DFT results

[r2SCAN+rVV10] P42/nmc-phase HfO2 whose cation sites are 12.5% Ho and whose O sites are 3.12% vacant, the vacancies compensating the dopant, stress-free, one quasi-random Hf28Ho4O62 cell (remark: not checked against measurements; the tetragonal cell is distorted, and is tetragonal only on average; 4f levels left out): computed energy gap (counting any defect levels) = 4.8 eV
[HSE06 on r2SCAN+rVV10 geometries] vacancy-compensated La-doped Pca2₁ Hf0.5Zr0.5O2, La on 12.5% of cation sites and vacancies on 3.12% of O sites, clamped to the polar phase's (001) plane at +2% biaxial strain, in its own lowest orientation, one quasi-random Hf14Zr14La4O62 cell (remark: not checked against measurements; the best-oriented polar phase is strongly distorted): computed energy gap (counting any defect levels) = 5.3 eV
[rev-vdW-DF2] bilayer of GaSe-type GaInSe2 (Se-Ga-In-Se from the bottom) on GaSe-type GaInSe2 (Se-In-Ga-Se from the bottom) in AbbA CbbC stacking, sites lettered from the bottom, anions in capitals (remark: not checked against measurements): computed energy gap = 0.9 eV
[HSE06 on r2SCAN+rVV10 geometries] AlN:Si,C (rock salt, Si cation fraction 8.33%, C anion fraction 8.33%), stress-free, one quasi-random Al44Si4C4N44 cell (remark: this method missed its lab check): computed energy gap (counting any defect levels) = 4.5 eV
[GGA-PBEsol] monoclinic (P21/c) ZrO2 with Sr on 6.25% of the cation sites and Nb on 12.5% of the cation sites, stress-free, one quasi-random Zr26Nb4Sr2O64 cell (remark: not checked against measurements): computed energy gap (counting any defect levels) = 3.0 eV
[HSE06 on r2SCAN+rVV10 geometries] parallel bilayer of Bi2Se3 in AbCaB CaBcA stacking, sites lettered from the bottom, anions in capitals (remark: not checked against measurements): computed energy gap = 1.1 eV
[GGA-PBEsol] polar orthorhombic Hf0.5Zr0.5O2 (space group Pca2_1) with 6.25% of the cations replaced by Y and 3.12% of the anions replaced by Cl, stress-free, one quasi-random Hf15Zr15Y2O62Cl2 cell (remark: not checked against measurements): computed energy gap (counting any defect levels) = 3.9 eV
[DD-PBE0 on r2SCAN+rVV10 geometries] perovskite SrHfO3 with 1 Zn for Hf and 2 Ta for Hf in 8 formula units, lowest arrangement found, stress-free, space group P-1 (remark: not checked against measurements): computed energy gap = 4.9 eV
[DD-PBE0 on r2SCAN+rVV10 geometries] perovskite BaZrO3 with 1 Mg for Zr and 1 W for Zr in 8 formula units, lowest arrangement found, stress-free, space group C2/m (remark: not checked against measurements; its symmetry isn't settled): computed energy gap = 3.7 eV
[HSE06 on r2SCAN+rVV10 geometries] a bilayer of GaSe-type GaInS2 (S-Ga-In-S from the bottom) on PtSe2 in AbC AbbA stacking, sites lettered from the bottom, anions in capitals, strained to a common lattice (remark: not checked against measurements): computed energy gap = 1.9 eV
[HSE06 on r2SCAN+rVV10 geometries] vacancy-compensated Lu-doped Pca2₁ ZrO2, Lu on 6.25% of cation sites and vacancies on 1.56% of O sites, (001) film at 0% biaxial strain, one quasi-random Zr30Lu2O63 cell, uniform polarization reversal with the polar and spacer layers swapping roles: computed energy gap (at the transition state) = 5.2 eV
[HSE] polar orthorhombic (Pca21) Hf0.5Zr0.5O2 with Tm on 6.25% of the cation sites and compensating vacancies on 1.56% of the O sites, stress-free, one quasi-random Hf15Zr15Tm2O63 cell (remark: not checked against measurements; 4f levels left out): computed energy gap (counting any defect levels) = 5.0 eV